DFT results

MS-B86bl run on Zr2As (I4/mmm) finished: mean atomic volume = 20 A^3/atom
r²SCAN run on CdMg2S4Zn (R3m) finished: E_f = -1.2 eV/atom
r²SCAN run on GaMnNi (I4mm) (remark: doubtful) finished: VRH shear modulus G = 47.23 GPa, Young's modulus E in the Hill approximation = 125.6 GPa, single-crystal elastic constant C11 = 190.5 GPa, single-crystal elastic constant C12 = 73.23 GPa, single-crystal elastic constant C13 = 114.7 GPa, single-crystal elastic constant C33 = 126.8 GPa
r²SCAN+SOC run on HgSeSn (P3m1) finished: mean atomic volume = 28 A^3/atom